[PBE+D3] Al2SeS, neutral Se vacancy in a sheet, 36-atom cell (remark: doubtful): electron affinity (EA) = 4.18 eV
[DFT (r2SCAN)] zinc-blende GaN (F-43m), (110) surface, 4.8 Å film: electron affinity (EA) = 4.29 eV; vs experiment: GaN (wurtzite, P63mc): electron affinity = 4.1 eV (298 K)
[DFT-LDA] galena (lead sulfide) (Fm-3m, #225), (001)-oriented surface, 9.0 Å thick film: electron affinity (EA) = 3.94 eV; vs experiment: PbS (Fm-3m): electron affinity = 4.6 eV (300 K)
[DFT (PBE)] orthorhombic strontium iodide (SrI2) (Pnma, #62), (001)-oriented surface, 17.0 Å thick film: electron affinity (EA) = 3.03 eV
[DFT (r2SCAN)] (11-20)-oriented rhombohedral LiAgCl2 surface (R3m, #160), 6.0 Å thick film: electron affinity (EA) = 3.29 eV
[DFT (PBE)] Na2HCl, (11-20)-oriented film, thickness ≈ 7 Å, indexed as {110} in the underlying cubic cell, F substituted for the outermost Cl: electron affinity (EA) = 1.13 eV
[HSEsol] trigonal magnesium alanate (MgAl2H8) (P-3m1, #164), two-dimensional crystal, 1 monolayer: electron affinity (EA) = 2.79 eV
[PBE0@PBE] (010)-oriented monoclinic GeSiN2O surface (Cc, #9), 8.5 Å thick film: electron affinity (EA) = 3.32 eV